Simulation summary

Task: estimate the DFT-r2SCAN result for tetragonal HfTiSi [I4/mmm, No. 139] (remark: without LO-TO splitting).
Answer: highest-frequency Γ mode without LO–TO splitting 351 cm-1

Q: What does WC give for W2IrPt [Cmmm]?
A: The mean density of states in a window of roughly ±0.2 eV centred on E$_{F}$ is 0.593 states/eV per atom and the average Fermi velocity is 4.798 10⁵ m/s.

Task: estimate the PBEsol+D3 result for rhombohedral Na$_{2}$SrSnI$_{6}$ [R3, No. 146].
Answer: enthalpy of formation -1.58 eV atom⁻¹

Q: What does DFT-PBEsol give for La2Ge2Se [R-3m] (at 2 GPa)?
A: The minimum optical phonon frequency ω$_{min}$ at the Γ point (imaginary modes negative) is 100.3 cm-1.

Q: What does DFT-r2SCAN give for Fr2PdPtO4 [Amm2, no. 38]?
A: The mean nearest-neighbour (NN) distance of palladium for a coordination number of 4 is 1.966 Å.

Task: estimate the DFT-PBEsol result for TaNbP2 [Pmm2].
Answer: enthalpy of formation -1.07 eV atom⁻¹

Task: estimate the MACE-MPA-0 (machine-learned potential) result for Pd2CdZn6 [P-62m].
Answer: Voigt–Reuss–Hill shear modulus 17.64 GPa, Young's modulus (Voigt–Reuss–Hill average) 49.59 GPa, C$_{11}$ 129.2 GPa, C$_{12}$ 96.58 GPa, C$_{13}$ 56.41 GPa and C$_{33}$ 120.7 GPa

Task: estimate the DFT-PBEsol result for rhombohedral Pb$_{5}$SeTe$_{4}$ [R3m, No. 160] (remark: doubtful: the gap is so narrow that the bands may be inverted).
Answer: reciprocal of the direction-averaged inverse hole effective mass 0.463 m_0